Computed values

## Pb2HfNbO6 (space group P4mm), at 9 gigapascals
PET-MAD-S 1.6 (machine-learned potential) results
enthalpy relative to the P4/mmm structure: 7.02 meV/atom

## NaLaSn2O6 (space group Fm-3m), at 12 gigapascals
MACE-MPA-0 (machine-learned potential) results
enthalpy relative to the P4/mmm structure: 67.53 meV/atom

## ordered Sc0.5Al0.5N (space group Pna21), at 9 gigapascals
DFT-LDA results
remark: doubtful: it includes the strain energy of another functional's geometry
enthalpy relative to the P4/mmm structure: 54.95 meV/atom

## Mg2ZrTiO6 (space group P4/mmm), P = 5 GPa, initial space group Cmmm
GGA-PBE results
enthalpy relative to the P4/mmm structure: 0.000 meV/atom